Computed values

ReIrCu$_2$N$_6$ (R-3), external pressure of 16 GPa | GGA-PBEsol | average DOS within approximately ±0.2 eV of the Fermi level 0.550 states/eV per atom
Hf$_2$CoNi$_3$Si$_4$ (C222), biaxially strained by -2.25% in the (100) plane | GGA-PBE | average DOS within approximately ±0.2 eV of the Fermi level 0.554 states/eV per atom | spin polarization near the Fermi level -1.86 % | maximum spin magnetic moment on a single atom 0.470 μ_B | ΔE vs. the undeformed cell 14.57 meV/atom | mean biaxial stress (tension positive) -7.372 GPa
Ni$_4$SiGe$_3$ (Pm), biaxially strained by +2% in the (001) plane | DFT-LDA | average DOS within approximately ±0.2 eV of the Fermi level 0.303 states/eV per atom
CrTiCN (R3m) | revPBE (remark: not the ground state) | average DOS within approximately ±0.2 eV of the Fermi level 0.664 states/eV per atom | average Fermi velocity 2.694 10⁵ m/s | spin polarization near the Fermi level 43.29 % | maximum spin magnetic moment on a single atom 1.819 μ_B
FeCo (Pm-3m), in the unit cell of TiCo | DFT-LDA (remark: doubtful) | average DOS within approximately ±0.2 eV of the Fermi level 0.774 states/eV per atom | average Fermi velocity 3.184 10⁵ m/s | spin polarization near the Fermi level -59.87 %
Ge$_2$SbAuTe$_5$ (P3m1), +2% biaxial strain parallel to (0001), zero out-of-plane strain | rev-vdW-DF2 | average DOS within approximately ±0.2 eV of the Fermi level 0.665 states/eV per atom | ΔE vs. the undeformed cell 8.080 meV/atom | mean biaxial stress (tension positive) 2.215 GPa
CuO$_4$I (I-42m) | revPBE+D3(BJ) (remark: doubtful) | average DOS within approximately ±0.2 eV of the Fermi level 0.255 states/eV per atom
Mo$_2$CoNiSi$_2$ (R-3m), biaxially strained by -1% in the (0001) plane | GGA-PBEsol | average DOS within approximately ±0.2 eV of the Fermi level 0.697 states/eV per atom | ΔE vs. the undeformed cell 2.399 meV/atom | mean biaxial stress (tension positive) -2.347 GPa
B33 ZrNi (Cmcm), -2.4% biaxial strain in the (001) plane | DFT-LDA | average DOS within approximately ±0.2 eV of the Fermi level 0.710 states/eV per atom | average Fermi velocity 2.885 10⁵ m/s
InTlSe$_2$ (I4/mcm), +1.5% biaxial strain parallel to (001), zero out-of-plane strain | revPBE+D3(BJ) | average DOS within approximately ±0.2 eV of the Fermi level 0.257 states/eV per atom
TaNb$_4$N$_5$ (Amm2), biaxially strained by -1.6% in the (001) plane | r²SCAN | average DOS within approximately ±0.2 eV of the Fermi level 0.075 states/eV per atom | ΔE vs. the undeformed cell 13.70 meV/atom | mean biaxial stress (tension positive) -12.69 GPa
CaZn$_2$AsBi (P3m1) | GGA-PBEsol | average DOS within approximately ±0.2 eV of the Fermi level 0.075 states/eV per atom
dyscrasite (Ag$_3$Sb) (Pmm2) | GGA-PBE | average DOS within approximately ±0.2 eV of the Fermi level 0.292 states/eV per atom | average Fermi velocity 9.406 10⁵ m/s
δ-Ni$_5$Ga$_3$ | GGA-PBEsol | average DOS within approximately ±0.2 eV of the Fermi level 0.498 states/eV per atom
AgAl$_3$ (P4/mmm), in the unit cell of CuAl$_3$ | GGA-PBEsol | average DOS within approximately ±0.2 eV of the Fermi level 0.310 states/eV per atom | average Fermi velocity 10.85 10⁵ m/s
silicon carbide (SiC) (P6$_3$/mmc) | GGA-PBEsol | average DOS within approximately ±0.2 eV of the Fermi level 0.117 states/eV per atom | energy difference ΔE with respect to the R3m phase 708.3 meV/atom
Ni$_4$AgAuSn$_2$ (R3m) | WC | average DOS within approximately ±0.2 eV of the Fermi level 0.580 states/eV per atom
MoMn (Cmmm) | GGA-PBEsol | average DOS within approximately ±0.2 eV of the Fermi level 0.982 states/eV per atom | average Fermi velocity 4.311 10⁵ m/s | spin polarization near the Fermi level 39.72 % | maximum spin magnetic moment on a single atom 1.520 μ_B
PtPd2NiSi4 (Pm), -1% biaxial strain in the (001) plane | GGA-PBE | average DOS within approximately ±0.2 eV of the Fermi level 0.316 states/eV per atom | ΔE vs. the undeformed cell 2.231 meV/atom | mean biaxial stress (tension positive) -2.226 GPa
Fe$_3$Rh$_3$AsP$_2$ (Pm), uniaxially strained by +2.25% along [010] | GGA-PBE | average DOS within approximately ±0.2 eV of the Fermi level 0.662 states/eV per atom | spin polarization near the Fermi level -73.89 % | maximum spin magnetic moment on a single atom 2.476 μ_B | ΔE vs. the undeformed cell 1.749 meV/atom | uniaxial stress σ (positive in tension) 2.319 GPa
Sr$_2$TiRuO$_6$ (I4/m) | GGA-PBE | average DOS within approximately ±0.2 eV of the Fermi level 0.253 states/eV per atom | spin polarization near the Fermi level -66.32 % | maximum spin magnetic moment on a single atom 1.285 μ_B
WNb$_3$Mo$_2$C$_3$ (P3m1) | GGA-PBEsol | average DOS within approximately ±0.2 eV of the Fermi level 0.375 states/eV per atom
Rh (Fm-3m), at 6 GPa | r²SCAN | average DOS within approximately ±0.2 eV of the Fermi level 1.165 states/eV per atom | average Fermi velocity 6.719 10⁵ m/s
HfPd$_5$ (F-43m), external pressure of 10 GPa | MS2 | average DOS within approximately ±0.2 eV of the Fermi level 0.599 states/eV per atom